{"compound": "a-ZrO₂ on a-Al₂O₃", "system": "O atom (bonded to 1 Al at 1.86 Å and 2 Zr at 2.09 to 2.14 Å; 0.3 Å from the defect's centre; 0.1 Å into the amorphous ZrO2 from the interface) at an O vacancy (charge +2; 0.1 Å into the amorphous Al2O3 from the interface) in a stack", "method": "PBEsol ΔSCF on HSE06 geometries", "remark": "atoms' shifts narrowly missed their lab check; one small model of the interface; includes a wider rearrangement of the stack; atoms move off their sites; the defect has rebonded away from its first site", "O 1s binding energy shift relative to the average inside the defect-free amorphous ZrO₂ [eV]": 0.88, "O 1s initial-state shift with respect to the average binding energy in the interior of the amorphous ZrO₂ without the defect [eV]": 0.57, "O 1s final-state shift, referenced to the mean peak position in the interior of the pristine amorphous ZrO₂ [eV]": 0.31}
{"compound": "CF₂ on the (100) surface of rhodium", "method": "rev-vdW-DF2", "shortest C–Rh bond length between adsorbate and surface [Å]": 2.03, "length of the F–C bond in the adsorbed state [Å]": 1.36}
{"compound": "β-Si3N4(0001) with 6.0 NH2 and 6.0 NH per nm²", "system": "band of the scissor of NH2 bonded to Hf and Si (mixed with the scissor of NH2 bonded to Hf; scissor of NH2 bonded to Si; 2 modes per cell) at the reacting site before the step N-H* + N-Hf(NH2)3* → (N)2Hf(NH2)2* + NH3 (earlier: HfCl4 binds at N-H and loses Cl as HCl, then NH3 replaces the grafted group's Cl with NH2, releasing HCl (three times)), 1.5 nm² cell", "method": "r2SCAN+rVV10", "remark": "such values missed their lab check in r2SCAN+rVV10", "intensity-weighted average harmonic wavenumber [cm-1]": 1574, "harmonic wavenumber with deuterium substituted for hydrogen [cm-1]": 1163}
{"compound": "baddeleyite (zirconium dioxide)", "system": "nitrogen dopant on an oxygen site next to a carbon dopant on an oxygen site, charge +2, spin 1/2, on the O site with 3 Zr at a mean 2.09 Å and the O site with 3 Zr at a mean 2.09 Å, about C1 symmetry, nucleus: Zr with 6 O at 2.04 to 2.29 Å and 1 C at 2.41 Å, 2.41 Å from the atom with the most spin", "method": "r2SCAN on HSE06 geometries", "remark": "not checked against measurements", "e²qQ/h (⁹¹Zr) [MHz]": -32.4}
{"compound": "substitutional W on the Al sublattice at the Σ7 (321)/[1̄11] STGB in CsCl-type NiAl", "system": "A = 0.92 nm² per solute", "method": "PBEsol", "remark": "not checked against measurements", "change in ideal work of separation per segregant atom, Rice-Wang thermodynamic model, segregant at its most favourable site on either fracture surface (negative if embrittling) [eV]": 0.10}
{"compound": "adlayer of NH₂ on Al/Cu-terminated η2-CuAl(001) (axes b < c < a)", "system": "1.23 nm² of surface per periodic cell", "method": "rev-vdW-DF2", "remark": "not checked against measurements; the surface itself rearranges; at best metastable in rev-vdW-DF2; may be far too high, as forms that rebuild the surface were set aside", "average formation energy per adsorbate with respect to NH₃ and H₂ gases, 9.7 adsorbates/nm² [eV]": -0.73}
{"compound": "alpha-aluminum oxide", "space_group": "No. 167", "system": "zinc dopant on an aluminum site next to a silicon dopant on an aluminum site, charge +1, spin 1/2, about C1 symmetry, nucleus: O with 3 Al at 1.86 to 1.95 Å and 1 Zn at 2.07 Å, with the most spin", "method": "PBEsol on HSE06 geometries", "¹⁷O A_iso [MHz]": -16.1, "anisotropic part b of the ¹⁷O hyperfine interaction (A∥ = a_iso + 2b) [MHz]": -26.5, "eQV_zz/h at the ¹⁷O nucleus [MHz]": -2.62, "∫(ρ↑ − ρ↓) dV over the atom's Voronoi cell [electrons]": 0.165}
{"compound": "2H-WS2 (P63/mmc) with Cl on 1.56% of the S sites (5.7×10²⁰ cm⁻³)", "system": "bulk layered crystal, periodic array of neutral dopants, at the undoped r2SCAN+rVV10 lattice, site symmetry m, no spin-orbit coupling", "method": "LAK on r2SCAN+rVV10 geometries", "remark": "not checked against measurements; another form is close in energy, and other methods may prefer it", "Cl share of the CB edge [%]": 1.3, "CBM spin splitting (minority − majority) [eV]": -0.003}
{"compound": "a-In-Zn-O (cation ratio In:Zn = 2:1)", "system": "In atom (bonded to 5 O; to 6 O without the defect; 2.41 Å from the defect) at an O vacancy (charge +2; the missing O was bonded to 4 In; nearest metals In at 2.3 Å, In at 2.4 Å, In at 2.5 Å, In at 2.8 Å and Zn at 3.4 Å)", "method": "HSE06 on r2SCAN geometries", "remark": "such values missed their lab check, which had only other elements; a learned potential made the glass; the sign means little, as η is near 1", "¹¹⁵In quadrupole coupling C_Q (eQV_zz/h) [MHz]": 192}
{"compound": "reactant complex of the gas-phase protolysis Al(CH3CH(CH3)O)(CH3)2 + CH3CH2OH → Al(CH3CH2O)(CH3)2 + CH3CH(CH3)OH", "system": "singlet state", "method": "PBE0-D3(BJ)//ωB97X-D3(BJ)", "remark": "not checked against measurements", "298 K enthalpy referenced to the isolated reactants [kJ mol⁻¹]": -84.8}
{"compound": "rearranged form of bare monoclinic HfO2(001), then modified (O replaced by 2 Cl: 5.7 per nm²)", "system": "recoil ejection of HfCl from the surface, kick along the outward normal to the group HfCl as a whole, which has 2 Hf-O and 3 Hf-Cl bonds to the surface and whose Hf lies 2.26 Å below the highest atom, 1.06 nm² cell at 0 K, one trajectory after a recoil of 10.42 eV", "method": "r2SCAN molecular dynamics", "remark": "may be off, as the trajectory didn't conserve energy well", "ΔPE at 17.04 fs [eV]": 1.42, "ΔPE at 38.04 fs [eV]": 3.79, "ΔPE at 63.63 fs [eV]": 5.58, "ΔPE at 103.21 fs [eV]": 6.85, "ΔPE at 161.8 fs [eV]": 6.29, "ΔPE at 239.96 fs [eV]": 7.12}
{"compound": "zircon-type hafnium orthosilicate", "system": "copper dopant on a hafnium site, total magnetization (μB): 2 for q = -1, 1 for q = -2", "method": "HSE06", "remark": "such energies were too low in their lab check", "photon energy of vertical emission on electron capture at charge -1, if radiative [eV]": 4.54, "vertical defect-to-conduction-band transition energy, initial charge -2 [eV]": 6.84, "vertical emission energy for radiative capture of a hole by the defect in charge state -2 [eV]": 0.40, "vertical photoionization energy for hole emission from charge state -1 [eV]": 2.70}
{"compound": "the reaction H2O* → OH* + H* on Ru(0001) precovered with 1.3 hfac per nm²", "system": "1.59 nm² cell, hfac: hexafluoroacetylacetonate", "method": "r2SCAN+rVV10//rev-vdW-DF2", "remark": "not checked against measurements", "ΔE_rxn (species adsorbed separately) [eV]": -0.13}
{"compound": "N₂* cracking to 2 atomic N* on a Ti₅Si₃(0001) slab with an Si/Ti mixed termination", "method": "harmonic transition-state theory on r2SCAN+rVV10//rev-vdW-DF2", "remark": "the same calculation in rev-vdW-DF2 missed its lab check on barriers; run without spin, with rev-vdW-DF2's change with spin added; the program warned about an electronic state", "base-10 logarithm of the forward reaction rate constant in s⁻¹ at 200 °C": 5.5, "base-10 logarithm of the forward reaction rate constant in s⁻¹ at 300 °C": 6.9, "base-10 logarithm of the forward reaction rate constant in s⁻¹ at 400 °C": 7.8, "log10 of the probability of reaction per surface impingement from the gas at 300 °C": 0.0}
{"compound": "AlInP₂", "space_group": "No. 115", "system": "interstitial silver, using elemental reference phases for the atomic chemical potentials", "method": "r2SCAN with HSE06 band edges", "remark": "a lower state may be missing; not checked against measurements", "defect formation energy at mid-gap [eV]": 1.78, "stable charge state q at midgap EF [e]": 1}
{"compound": "the reaction Cu(hfac)2(g) + 3 (CH3)3CNH2(g) → Cu(s) + Hhfac(g) + 3 CH3C(CH2)CH3(g) + 3 HCN(g) + 2 CO(g) + 6 HF(g)", "system": "Hhfac: hexafluoroacetylacetone (enol), hfac: hexafluoroacetylacetonate", "method": "rev-vdW-DF2", "remark": "this method missed its lab check, putting depositions too far uphill", "reaction energy (electronic) [eV]": 6.42, "Gibbs free energy of reaction at 200 °C and 1 bar partial pressure of each gas [eV]": -2.96, "Gibbs free energy of reaction at 300 °C and 1 bar partial pressure of each gas [eV]": -4.71, "Gibbs free energy of reaction at 400 °C and 1 bar partial pressure of each gas [eV]": -6.46}
{"compound": "MgZnSe2", "space_group": "P-4m2", "system": "C on Se's site, an ordered alloy", "method": "DD-RSH-CAM", "remark": "this charge state isn't settled", "shortest C–Zn separation, defect charge -2 [Å]": 1.95, "off-center displacement of C (charge state -2) [Å]": 0.10}
{"compound": "H-covered InN(0001)-2×2 with N adatoms", "system": "reaction NH2(g) + H* → NH3(g) (abstraction by a radical) at a surface N adatom, 1.30 nm² cell", "method": "rev-vdW-DF2//r2SCAN+rVV10", "remark": "r2SCAN+rVV10 missed its lab check on barriers; the surface has already gained unpaired spins", "activation barrier relative to the adsorbed state [eV]": 0.47, "energetic span δE, max(Ej − Ei) with state j after state i, desorption included [eV]": 1.11}
{"compound": "gaseous GaH", "system": "name: gallium monohydride", "method": "binary-encounter-Bethe (BEB) theory on G0W0 levels//ωB97X-D3(BJ)", "remark": "not checked against measurements", "electron-impact ionization rate constant (Maxwellian EEDF, Te = 2 eV) [m³/s]": 4.6e-16, "electron-impact ionization rate constant (Maxwellian EEDF, Te = 3 eV) [m³/s]": 2.5e-15, "electron-impact ionization rate constant (Maxwellian EEDF, Te = 5 eV) [m³/s]": 1.1e-14, "electron-impact ionization rate constant (Maxwellian EEDF, Te = 10 eV) [m³/s]": 4.3e-14}
{"compound": "amorphous Ga-Zn oxide (Ga:Zn = 2:1)", "system": "O atom (bonded to 2 Ga and 1 Zn; 2.82 Å from the defect) at an O vacancy (charge 0; the missing O was bonded to 2 Ga and 1 Zn; nearest metals Ga at 1.4 Å, Ga at 1.5 Å, Zn at 2.1 Å, Zn at 3.1 Å and Ga at 3.1 Å)", "method": "HSE06 on r2SCAN geometries", "remark": "such values missed their lab check; a learned potential made the glass", "¹⁷O quadrupolar coupling constant C_Q [MHz]": 6.30}
{"compound": "zincblende SiGe", "system": "interstitial vanadium, an ordered alloy, charge +1, spin 2, about Td symmetry, nucleus: Ge with 4 Si at 2.40 to 2.46 Å and 1 V at 2.81 Å, 2.81 Å from the atom with the most spin, mean of 6 alike", "method": "r2SCAN on HSE06 geometries", "remark": "the ground state is unsure; a mean over unlike nuclei or directions", "∫(ρ↑ − ρ↓) dV over the atom's Voronoi cell [electrons]": 0.069}
{"compound": "surface reaction Ir(cyclo[C(CH₂)CHCHCHCH])(chd)(ads) → Ir(chd)(ads) + cyclo[C(CH₂)CHCHCHCH](ads) on Ir(100)", "system": "chd: 1,3-cyclohexadiene", "method": "optB88-vdW//rev-vdW-DF2", "remark": "this method puts whole depositions too far uphill; an adsorbate's ring lies on the surface, and has nearly left its metal", "ΔE_rxn (species adsorbed separately) [eV]": -0.26}
{"compound": "formation of SiH₃(OH) and Si(OH)₃(CH₂CH₂CF₃) from H₂O and Si(OH)₂(OSiH₃)(CH₂CH₂CF₃) in aqueous solution", "system": "1 M undissociated species in pure water, implicit solvent only", "method": "LC-ωPBE-D3(BJ)/SMD//B3LYP-D4", "remark": "checked against only a few measurements", "free-energy change ΔG from reactants to products at 25 °C [kJ mol⁻¹]": 9.8}
{"compound": "MgZnO₂ (Pmc2₁) containing 6.6×10²⁰ cm⁻³ Sb dopants on Zn sites (Sb occupancy of 3.12% of the Zn sites)", "system": "ordered alloy, charge-neutral dopants repeated periodically, cell at the pristine-host r2SCAN lattice, dopant site symmetry m (Cs), spin-orbit omitted", "method": "r²SCAN", "remark": "not checked against measurements; another form is close in energy, and other methods may prefer it", "Fermi energy EF above the conduction-band minimum (CBM) [eV]": 0.581}
{"compound": "Mo(CH2CHCH2)Cp(CO)2 adsorbed on Mo(110) precovered with 9.1 NH per nm²", "system": "1.75 nm² of surface per periodic cell", "method": "rev-vdW-DF2", "remark": "this method missed its lab check on clean surfaces; the layer has a lower arrangement that the search missed", "E_ads (negative if bound) [eV]": -3.03}
{"compound": "bare Co(0001)", "system": "surface Co atom (bonded to H and 9 Co, and to Si of the adsorbate; 0.1 Å above the adsorbate-free surface's top heavy atom; one of 4 alike) beside intact adsorbed Si2H6, coverage 1.19 per nm²", "method": "r2SCAN ΔSCF on r2SCAN+rVV10 geometries", "remark": "its lab check passed, but had no case like this; partly dissociated, with a bond stretched by over 18%; its calibration, in a metal, may not carry over; at best metastable, as a reacted form is lower; about the mean of a spin-split line", "Co 2p3/2 core-level binding energy relative to EF (calibrated against one experimental peak) [eV]": 778.46}
{"compound": "gaseous Co(EtCp)(OH)", "system": "name: (ethylcyclopentadienyl)(hydroxo)cobalt", "method": "binary-encounter-Bethe (BEB) theory on Hartree-Fock orbitals with an ωB97M-V threshold", "remark": "not checked against measurements; its ionization threshold is unsure", "electron-impact ionization rate constant (Maxwellian EEDF, Te = 2 eV) [m³/s]": 6.2e-16, "electron-impact ionization rate constant (Maxwellian EEDF, Te = 3 eV) [m³/s]": 4.2e-15, "electron-impact ionization rate constant (Maxwellian EEDF, Te = 5 eV) [m³/s]": 2.5e-14, "electron-impact ionization rate constant (Maxwellian EEDF, Te = 10 eV) [m³/s]": 1.3e-13}
{"compound": "a-Ga-Zn-O (cation ratio Ga:Zn = 1:2)", "system": "O atom (bonded to 4 Zn; 2.72 Å from the defect) at interstitial H (charge -1; as H on metal; nearest metals Zn at 1.7 Å, Zn at 1.8 Å, Zn at 2.7 Å, Zn at 3.0 Å and Zn at 3.3 Å)", "method": "LAK on r2SCAN geometries", "remark": "such values missed their lab check; a learned potential made the glass; usually not the lowest form at this charge; includes a lasting rearrangement of the glass", "¹⁷O quadrupolar coupling constant C_Q [MHz]": 2.42}
{"compound": "reaction H2* → 2 H* on Ni-terminated δ-Ni2Si(100) (axes b < a < c) precovered with 2.9 PF3 per nm²", "system": "1.05 nm² of surface per periodic cell", "method": "RPBE//rev-vdW-DF2", "activation energy (Ea) relative to the adsorbed reactant state [eV]": 0.44, "Ea,rev (from separately adsorbed products) [eV]": 0.54, "apparent activation barrier, referenced to the gas-phase reactant [eV]": 0.14, "ΔΔE_TS (covered − clean, each vs. gas phase) [eV]": 0.04}
{"compound": "γ-InSe (R3m) with 3.12 % of the Se atoms substituted by Br, i.e. 5.3×10²⁰ Br per cm³", "system": "bulk layered host, neutral dopant superlattice, site next to 3 In on the +z side of its layer, pristine r2SCAN+rVV10 lattice constants, dopant site symmetry 3m, without spin-orbit coupling", "method": "LAK on r2SCAN+rVV10 geometries", "remark": "the same calculation in HSE06 missed its lab check; another form is close in energy, and other methods may prefer it", "calculated ΔEg (undoped host, same electron density, jellium background) [eV]": 0.000}
{"compound": "α-cristobalite SiO₂(101) with a single-silanol density of 4.9 nm⁻²", "system": "band of the antisymmetric deformation of CH3 bonded to Si (6 modes per cell) at the reacting site after the step Hf-O-H* + SiMe3(NMe2) → Hf-O-SiMe3* + HNMe2 (earlier: HfCl4 binds at O-H and loses Cl as HCl, then H2O replaces the grafted group's Cl with OH, releasing HCl (three times)), cell covering 1.6 square nanometres", "method": "PBEsol", "remark": "not checked against measurements; another conformer than in r2SCAN+rVV10; a dipole slope is far from the other methods'; the product may have lower forms", "infrared intensity per cell for polarization perpendicular to the surface [km/mol]": 5.0}
{"compound": "HfO₂:Ce (Pca2₁, Ce on 12.5% of cation sites)", "system": "on a (001) polar-phase template at -2% epitaxial strain, in its own energetically favored orientation, one Hf₂₈Ce₄O₆₄ quasirandom configuration", "method": "r2SCAN+rVV10", "V/N_cation [Å3]": 34.01, "mean of the two in-plane normal stresses (positive in tension) [GPa]": -1.5}